{"compound": "zirconium ruthenium silicide Zr2Ru3Si", "space_group": "P6_3/mmc", "method": "PBEsol", "cell volume per atom [Å³ per atom]": 16}